MgCd4SSe4 (R3m) by DFT (r2SCAN) → computed energy gap 1.3 eV
Ag3CeBi2 (P-3m1) by DFT (r2SCAN) → computed energy gap 0.0 eV
Hf2ZrGa3 (Cmmm), (001)-plane biaxial strain: +2.25% by HISS → computed energy gap 0.0 eV
In2GaAl3P6 (C222) by hybrid DFT (HSE06) → computed energy gap 2.3 eV